{"formula": "trigonal Ti2Si2CrC5", "sg": "P3m1", "xc": "r2SCAN", "highest spin moment of any atom [μB]": 2.207, "median optical transition energy E_med [eV]": 1.802}
{"formula": "tetragonal Cu4Si", "sg": "I4/m", "case": "+1% strain along the [110] axis, no transverse cell relaxation", "xc": "r2SCAN+D3(BJ)-ATM", "density of states within about 0.2 eV of the Fermi energy [states/eV per atom]": 0.244, "strain-induced change in total energy [meV/atom]": 0.940, "stress along the uniaxial loading direction (positive for tension) [GPa]": 2.608}
{"formula": "tetragonal Pb5S2SeTe2", "sg": "I4mm", "xc": "HSE06", "remark": "doubtful: the cells may differ in a second way, such as a distortion that only some of them made, so their differences needn't come from the stated change", "computed smallest direct gap [eV]": 1.001}
{"formula": "WMo3Se3Te5", "sg": "P3m1", "case": "+3% biaxial strain in the (0001) plane", "xc": "rev-vdW-DF2", "strain along the (0001) plane normal [%]": -1.538}